Simulation summary

r²SCAN run on MgTa3Os4 (I4/mmm), (001) surface finished: surface energy γ = 3.08 J m-2
r²SCAN run on YGa31O48 (P1, #1), (1 1 1) slab finished: surface energy γ = 1.45 J m-2
r²SCAN+rVV10 run on KCdCl3 (Pnma, #62), (1 1 1) slab finished: surface energy γ = 0.37 J m-2
r²SCAN run on Li2MnSiS4 (I-4), (211) surface finished: surface energy γ = 0.63 J m-2